DFT results

Sn6SiGe5 (Cm) by DFT-PBEsol (remark: doubtful: it relaxed to a cell whose proportions differ from the given one's by over 8%) => polycrystalline longitudinal elastic wave velocity vl 4.192 km s⁻¹, transverse acoustic velocity vT in polycrystalline form 2.396 km s⁻¹, Debye temperature from elastic wave velocities 260.4 K